Simulation summary

According to DFT-LDA, Nb5MoC6 (P-62m, No. 189) has a density of electronic states g(E) within roughly 0.4 eV on either side of the Fermi level of 0.724 states/eV per atom.

At the MS-B86bl level, lacunar spinel Ti4GaS8 shows a density of electronic states g(E) within roughly 0.4 eV on either side of the Fermi level of 0.627 states/eV per atom.

According to DFT (PBEsol), a neutral aluminum-on-yttrium antisite defect in Y2Cu3Zn4Al (P-4m2, No. 115) (calculated in a cell of 40 atoms) (remark: doubtful: it relaxed to a cell whose proportions differ from the given one's by over 8%) has a density of electronic states g(E) within roughly 0.4 eV on either side of the Fermi level of 0.479 states/eV per atom.

At the GFN1-xTB (tight binding) level, substitutional germanium on the silicon site (next to 2 C) in Si4C (I4_1/amd, No. 141) (1 out of 40) shows a density of electronic states g(E) within roughly 0.4 eV on either side of the Fermi level of 0.128 states/eV per atom.

At the HSE06 hybrid DFT level, V2W4CN5 (P3m1, No. 156) shows a density of electronic states g(E) within roughly 0.4 eV on either side of the Fermi level of 0.289 states/eV per atom.

At the HSEsol level, Ni6In2N (Fm-3m, No. 225) (remark: doubtful: the average over energy may be far from the value at the Fermi level itself, and can even change the other way) shows a density of electronic states g(E) within roughly 0.4 eV on either side of the Fermi level of 0.331 states/eV per atom.

At the mBEEF level, Co2AgCu2 (P3m1, No. 156) shows a density of electronic states g(E) within roughly 0.4 eV on either side of the Fermi level of 0.549 states/eV per atom, a spin polarization ratio near the Fermi energy of -48.08 % and a largest atomic spin magnetic moment of 1.923 Bohr magnetons.

According to r2SCAN+rVV10, substitutional nickel on the palladium site (10-fold site) in ScPdSn (P-62c, No. 190) (1 out of 12) has a density of electronic states g(E) within roughly 0.4 eV on either side of the Fermi level of 0.362 states/eV per atom.

According to vdW-DF-C09, BaMnGa2Ge (P2/m, No. 10) has a density of electronic states g(E) within roughly 0.4 eV on either side of the Fermi level of 0.391 states/eV per atom.

According to DFT (PBEsol), HfPt2Pb (P4/mmm, No. 123) has a density of electronic states g(E) within roughly 0.4 eV on either side of the Fermi level of 0.655 states/eV per atom.

At the r2SCAN meta-GGA level, ZrTaW2C4 (P-1, No. 2) shows a density of electronic states g(E) within roughly 0.4 eV on either side of the Fermi level of 0.236 states/eV per atom.

At the HISS level, substitutional tin on the bismuth site in MgCu4Bi (F-43m, No. 216) (25% Sn doping) shows a density of electronic states g(E) within roughly 0.4 eV on either side of the Fermi level of 0.250 states/eV per atom.

According to vdW-DF2, a neutral ruthenium-on-bismuth antisite defect in Zr6RuBi2 (P31m, No. 157) (calculated in a cell of 27 atoms) has a density of electronic states g(E) within roughly 0.4 eV on either side of the Fermi level of 1.024 states/eV per atom.

At the WC level, Hf4AuGeN2 (P-6m2) shows a density of electronic states g(E) within roughly 0.4 eV on either side of the Fermi level of 0.400 states/eV per atom.

At the HISS level, substitutional lead on the indium site (next to 12 Cu, 3 In and 1 Mg) in MgCu8In3 (P3m1, No. 156) (1 out of 9) shows a density of electronic states g(E) within roughly 0.4 eV on either side of the Fermi level of 0.169 states/eV per atom.

At the DFT (PBEsol) level, HfTa3Nb2N6 (P3m1, No. 156) shows a density of electronic states g(E) within roughly 0.4 eV on either side of the Fermi level of 0.219 states/eV per atom.

At the vdW-DF-cx level, Ag4Cu5 (P3m1, No. 156) shows a density of electronic states g(E) within roughly 0.4 eV on either side of the Fermi level of 0.285 states/eV per atom.

According to OFR2, Ba3YNb2O9 (P-3m1, No. 164) has a density of electronic states g(E) within roughly 0.4 eV on either side of the Fermi level of 0.225 states/eV per atom.

At the r2SCAN+SOC level, substitutional cadmium on the niobium site in A15 Nb3Al (Pm-3n, No. 223) (1 out of 24) shows a density of electronic states g(E) within roughly 0.4 eV on either side of the Fermi level of 0.962 states/eV per atom.

According to HSE06 hybrid DFT, substitutional iron on the molybdenum site in TaMo2 (I4/mmm, No. 139) (1 out of 18) has a density of electronic states g(E) within roughly 0.4 eV on either side of the Fermi level of 0.401 states/eV per atom, a spin polarization ratio near the Fermi energy of 10.30 %, a net spin magnetic moment per cell of 1.49 Bohr magnetons and a largest atomic spin magnetic moment of 3.066 Bohr magnetons.

At the BEEF-vdW level, Ti2RhPdGa2 (P-6m2, No. 187) shows a density of electronic states g(E) within roughly 0.4 eV on either side of the Fermi level of 0.614 states/eV per atom.

According to optB86b-vdW, HfRu3C (R-3m, No. 166) has a density of electronic states g(E) within roughly 0.4 eV on either side of the Fermi level of 0.332 states/eV per atom.

At the DFT-LDA level, substitutional silver on the molybdenum site in TaMoN (P4/nmm, No. 129) (12.5% Ag doping) shows a density of electronic states g(E) within roughly 0.4 eV on either side of the Fermi level of 0.393 states/eV per atom.

At the DFT (PBEsol) level, substitutional antimony on the phosphorus site in SrAuP (Immm, No. 71) (1 out of 8) (remark: doubtful) shows a density of electronic states g(E) within roughly 0.4 eV on either side of the Fermi level of 0.147 states/eV per atom.